* adsorbed layer of C2H5 on Al-terminated Al3Ta(110), 1.4 nm² of surface per periodic cell: rev-vdW-DF2 (remark: the surface itself rearranges; at best metastable in rev-vdW-DF2; may be far too high, as forms that rebuild the surface were set aside) work function for an areal density of 9.3 adsorbates per nm² 3.99 eV
* aqueous Ge–H oxidation of germanium, modeled as a GeH(GeH3)(OH)-H cluster, with peracetic acid as the oxidant, 3 extra explicit waters, c(etchant) = 1 mol/L, oxidation in one step: r2SCAN-D4/SMD//B3LYP-D4 (remark: this method missed its lab check; the change with temperature is unreliable; B3LYP-D4 and ωB97M-V disagree, so the saddle may be misplaced; ωB97M-V's barriers for Ge and SiGe are far above those from measured etch rates) log10 of the reaction rate per bond in 1/s from the Eyring equation at 80 °C with 1 M etchant 2.7
* Cl_O in amorphous In-Ga-Zn-O (In:Ga:Zn = 1:1:4), O site with bonds to Ga (1.85, 1.85 Å) and Zn (1.92 Å) before defect formation, ε_F at the CBM, μ = ½E(Cl2) and ½E(O2): DFT (r2SCAN) (remark: a learned potential made the glass; not checked against measurements; one site in one model; includes a lasting rearrangement of the glass) E_f (q = -1) 3.82 eV
* centrosymmetric orthorhombic (Pbcn) HfO2 with Zr dopants on 50% of the metal sites, cell and ions relaxed to zero stress, single Hf16Zr16O64 SQS cell: HSE06 on r2SCAN+rVV10 geometries calculated energy gap (counting any defect levels) 6.30 eV